Simulation summary

PBEsol gives Nb_5/W2N(001), tetragonal β-Mo2N prototype, unterminated (unreacted with the surface) (remark: the same calculation in r2SCAN+rVV10 missed its lab check; rests on an intact structure that is metastable against reacting with the surface; the surface is metastable, as it has a lower form) a relative energy of the upright or heaped isomer with respect to the flat-lying isomer of 0.19 eV.